DFT results

According to HSE12s, Au substituting for Rh in TaNbMoRh (space group F-43m) (1 in 8) has a near-Fermi-level density of states (DOS, window half-width ≈ 0.4 eV) of 0.701 states/eV per atom.
According to DFT (PBEsol), the (010) surface of Mn2Fe2Co (space group Fmmm) (7.9 Å film) has a surface formation energy of 2.90 J/m^2.
At the MACE-MPA-0 (machine-learned potential) level, a Rb-on-Cs substitution in tetragonal CsO$_{2}$ (space group I4/mmm) (sublattice concentration 1/8) shows a substitution energy E$_{sub}$ of 0.07 eV.
According to DFT (r2SCAN), a Te-on-Cl substitution in tetragonal Na$_{2}$H$_{4}$BO$_{4}$Cl (space group P4/nmm) (sublattice concentration 1/4) has a total spin magnetic moment of the cell of 1 μ_B and a maximum atom-resolved spin moment of 0.372 μ_B.